Calculated properties

L12 Fe3Ni [Pm-3m] | WC | calculated energy band gap 0.00 eV
In4Se3S, 2D slab | DFT (LDA) | calculated energy band gap 1.40 eV